compound; symmetry; method; remark; result
MgCaSe₂; R3m; GAM; -; "elastic constant C13 23.84 GPa; elastic constant C33 63.94 GPa; elastic constant C44 4.20 GPa; Poisson's ratio (Hill average) 0.390"
Be₂ZnHgSe₄; I4̄; PBEsol; -; "elastic constant C13 52.43 GPa; elastic constant C33 91.18 GPa; elastic constant C44 42.69 GPa; Poisson's ratio (Hill average) 0.289; longitudinal speed of sound in a polycrystal 4.309 km/s; transverse speed of sound in a polycrystal 2.347 km/s"
Al₂B₄N₅P; R3; PBEsol; -; "elastic constant C13 83.99 GPa; elastic constant C33 328.8 GPa; elastic constant C44 80.96 GPa; Poisson's ratio (Hill average) 0.249; longitudinal speed of sound in a polycrystal 11.01 km/s; transverse speed of sound in a polycrystal 6.366 km/s"
CsLi₂SbBr₆; R3̄; PBEsol; -; "elastic constant C13 6.16 GPa; elastic constant C33 20.31 GPa; elastic constant C44 4.11 GPa; Poisson's ratio (Hill average) 0.285; longitudinal speed of sound in a polycrystal 2.438 km/s; transverse speed of sound in a polycrystal 1.336 km/s"
FePt₄; I4/m; PBEsol; -; "elastic constant C13 224.5 GPa; elastic constant C33 327.2 GPa; elastic constant C44 119.8 GPa; largest spin moment on one atom 3.100 μB; Poisson's ratio (Hill average) 0.350; longitudinal speed of sound in a polycrystal 4.422 km/s"
Sr₂AsCl; R3̄m; PBEsol+D3; -; "elastic constant C13 23.15 GPa; elastic constant C33 37.02 GPa; elastic constant C44 24.98 GPa; Poisson's ratio (Hill average) 0.240; longitudinal speed of sound in a polycrystal 3.878 km/s; transverse speed of sound in a polycrystal 2.267 km/s"
Pt2PdGa; P4/mmm; PBEsol; -; "elastic constant C13 200.8 GPa; elastic constant C33 275.8 GPa; elastic constant C44 77.09 GPa; Drude plasma energy (mean over directions) 6.671 eV; Drude plasma energy (in the basal plane) 6.805 eV; Drude plasma energy (along c) 6.396 eV"
Cr₂FeCoAl₈; I4/mmm; PBEsol; not the ground state; "elastic constant C13 101.6 GPa; elastic constant C33 189.4 GPa; elastic constant C44 152.2 GPa; largest spin moment on one atom 1.775 μB; Poisson's ratio (Hill average) 0.252; longitudinal speed of sound in a polycrystal 7.366 km/s"